First-principles data

- rhombohedral PtSe6Ti3 (R-3, no. 148), neutral Pt on the Se site, 30-site supercell, all Δμ = 0 relative to the elemental phases: TM (remark: doubtful: it includes the strain energy of another functional's geometry) formation energy E_f 1.96 eV
- VRu, (110) film, about 8 Å thick, with Fe for the outermost Ru: DFT (r2SCAN) (remark: doubtful) D(E) averaged from about 0.2 eV below to about 0.2 eV above EF 0.901 states/eV per atom, near-EF spin polarization 54.67 %, maximum local spin moment 2.340 μ_B
- rhombohedral La5NS4 (R-3m, no. 166): SevenNet-0 (machine-learned potential) minimum optical phonon frequency ω_min at the Γ point (imaginary modes negative) -99.73 cm⁻¹
- orthorhombic HLa2LiO3(010) (Immm, no. 71), d_slab = 3.7 Å: BLYP+D3 (remark: doubtful: it includes the strain energy of another functional's geometry) E_surf 1.32 J/m2